Calculated properties

| formula | space group | theory | density of states within about 0.2 eV of the Fermi level [states/eV per atom] |
|---|---|---|---|
| orthorhombic Ru2Ni4CoCu | C222 | r²SCAN | 1.322 |